First-principles data

crystal	space group	system	method	defect formation enthalpy ΔHf [eV]
BiSn2Ba	R-3m, no. 166	V_{Bi}[0] defect, at the Bi-rich extreme	r2SCAN+rVV10	0.50